formula, symmetry, system, functional, θ_D from elastic constants [K]
Mg3Zn4Te7, Cm, on the lattice of Cd3Zn4Te7, HSE06, 210.7